{"compound": "delta3-molybdenum mononitride", "system": "-2% uniaxial strain along [0001]", "method": "DFT (r2SCAN)", "remark": "doubtful", "strain energy Es [meV atom⁻¹]": 7.980}